Calculated properties

BN in F-43m, No. 216, C-C pair (C_N–C_N), charge -1, spin 1/2, about C2v symmetry, nucleus: B with 4 N at 1.56 to 1.57 Å, 3.97 Å from the atom with the most spin, mean of 2 alike; HSE06 (remark: in a test radical the isotropic part was over 25% off the all-electron value); isotropic ¹¹B hyperfine coupling a: 2.69 MHz; axial ¹¹B hyperfine coupling b (A∥ = a + 2b): 0.97 MHz